Calculated properties

ordered Mg0.5Zn0.5Se(100) surface [Pmn2_1], film thickness 8.2 Å; HSE; surface energy per unit area 0.41 J m-2
Ag4 Cu3(101) surface [I4/mmm], film thickness 8.4 Å; SCAN+rVV10 (remark: doubtful: it includes the strain energy of another functional's geometry); surface energy per unit area 1.53 J m-2
Ca2AlF8 [C2/m], (100) surface, 4.4 Å film; r2SCAN+D3(BJ)-ATM; surface energy per unit area 0.78 J m-2
Ni1 Ru2 Sc3 Sn3(10-10) surface [P-62m], film thickness 6.4 Å; r²SCAN; surface energy per unit area 1.66 J m-2